Within r2SCAN+D3(BJ), Mo2W2S7Te (space group P3m1) (+0.8% uniaxial strain along [11-20]) is found to have an effective mass of electrons of 0.42 m0.
Within MACE-MPA-0 (machine-learned potential), MnFe9CoPt (space group I4/mmm, #139) (ordered I4/mmm structure with 0% unlike-atom pairs) is found to have an energy relative to the ordered P4mm structure of 1.446 meV/atom.
MgCrIn4Se8 (space group R3m, #160) was studied in r2SCAN, where its volume per atom equals 26 Å³ per atom.
HfCoNiSi3 (space group R3m, #160) (+1% equibiaxial strain in (0001)) was studied in r2SCAN-L, where its DOS near EF (about ±0.2 eV) equals 0.341 states/eV per atom.
Within HSE06+D3, SnF4 (space group C2/c, #15) (remark: without LO-TO splitting) is found to have a highest phonon wavenumber at q = 0 (without LO–TO splitting) of 554 1/cm.
Within r2SCAN, Sc2Rh4ZnSn (space group R-3m, #166) is found to have an incompressibility of 172 GPa.
Within HSE06, CsICl6 (space group R-3, #148) (-4.5% equibiaxial strain in (0001)) is found to have an a of 9.692 Å, a lattice parameter c of 9.329 Å, a mass density of 3.102 g/cc, an avg. NN distance rNN of 2.625 Å, a minimum first-shell distance around Cl of 2.466 Å and a longest Cl bond length in the first coordination shell of 2.466 Å.
chalcopyrite AgInSe2 (space group I-42d, #122) (+0.5% equibiaxial strain in (110)) was studied in HSE06, where its out-of-plane strain normal to (110) equals -0.473 %.
CaGeSe2O8 (space group R-3m) was studied in r2SCAN, where its calculated minimum direct energy gap equals 3.453 eV.
Within PET-OMat-S+D3(BJ) (machine-learned potential), AgGaTeS (space group I2_12_12_1, #24) is found to have a formation energy from the elements of -0.4 eV/atom.
Within MVS, Mn2GeCl6 (space group C2/m, #12) (fixed Mn2GeBr6 cell) is found to have a highest spin magnetic moment among all atomic sites of 4.563 μB.
Within PBEsol, Ni2AlB2 (space group Cmmm) is found to have a formation energy from the elements of -0.3 eV/atom.